First-principles data

Ga-site Sn in cubic intermetallic La5Ru3Ga2 (I213, no. 199) (1 in 8) was studied in r²SCAN, where its substitution energy equals -0.18 eV.

Ba-site Cs in tetragonal barium platinum silicide BaPt4Si4 (I4/m, no. 87) (1 in 4) was studied in PET-MAD-S 1.6 (machine-learned potential), where its substitution energy equals 2.30 eV.

Se-site S in tetragonal ordered BeSe0.5Te0.5 (I-42d, no. 122) (1 in 16) was studied in HSE06, where its substitution energy equals -0.31 eV.

Ba-site Cs in rhombohedral sodium barium ruthenium oxide NaBa3RuO6 (R-3c, no. 167) (1 in 12) was studied in HSE06 (remark: not the ground state; doubtful: it includes the strain energy of another functional's geometry), where its substitution energy equals 4.99 eV.

Ga-site Si (next to 8 Ga and 4 Nb) in tetragonal intermetallic TiNbGa6 (P4/mmm, no. 123) (1 in 24) was studied in r²SCAN, where its substitution energy equals 0.36 eV.

Cl-site Se in cubic magnesium indium chloride MgInCl3 (Pm-3m, no. 221) (1 in 24) was studied in HSE06 (remark: doubtful: it includes the strain energy of another functional's geometry), where its substitution energy equals 2.98 eV.

Se-site As in tetragonal ordered Cd0.5Hg0.5Se (I-42d, no. 122) (1 in 16) was studied in HSE06, where its substitution energy equals 1.98 eV.

Within r2SCAN+rVV10, Sc-site Mn in tetragonal intermetallic Sc2RuBi (P4/mmm, no. 123) (1 in 16) (remark: doubtful: it includes the strain energy of another functional's geometry) is found to have a substitution energy of 1.21 eV.

Ca substituting for La (next to 6 La and 6 Sc) in La2Sc (R32) (1 in 16) was studied in PBEsol, where its substitution energy equals 0.33 eV.

Within HSE06, Pd-site Ru (next to 6 Ge, 2 Ni and 2 Pt) in monoclinic platinum palladium nickel germanide PtPd2Ni5Ge8 (Pm, no. 6) (1 in 4) is found to have a substitution energy of 0.25 eV.

Within HSE06, Ta-site Nb in tetragonal intermetallic Ta4CuGa (P4/mcc, no. 124) (1 in 16) is found to have a substitution energy of 0.05 eV.

Within r²SCAN, Ti-site Sr in B2 TiRu (Pm-3m, no. 221) (1 in 16) is found to have a substitution energy of 5.05 eV.

C-site Cl (site 1 of 2) in hexagonal zirconium nickel carbide Zr4NiC3 (P63/mmc, no. 194) (1 in 18) was studied in r2SCAN+rVV10, where its substitution energy equals 0.07 eV.

Within mBEEF, Mg-site Ca (site 3 of 3) in tetragonal intermetallic Mg9In4 (I4/m, no. 87) (1 in 27) (remark: doubtful: it includes the strain energy of another functional's geometry) is found to have a substitution energy of -0.15 eV.

Zr-site Na in hexagonal ordered Hf0.5Zr0.5As0.5P0.5 (P63mc, no. 186) (1 in 8) was studied in r²SCAN (remark: doubtful), where its substitution energy equals 2.49 eV.

Co-site Al in hexagonal intermetallic WCo (P63/mmc, no. 194) (1 in 18) was studied in SOGGA, where its substitution energy equals -0.05 eV.